First-principles data

Task: estimate the r2SCAN shifted to the HSE06 gap with spin–orbit coupling result for monoclinic BiInTeS2 [P2_1/m, no. 11].
Answer: calculated onset above band gap 0.11 eV, onset of direct absorption at 10 per μm 1.75 eV, direct absorption at 589 nm 27 per μm and efficiency of an ideal solar cell 0.5 μm thick by direct absorption 27.5 %

Q: What does r2SCAN meta-GGA give for orthorhombic BaMgAg2Zn intermetallic [Imm2, no. 44]?
A: The wavelength (dip in reflectance) is 430 nm and the reflectance (dip in reflectance) is 58 %.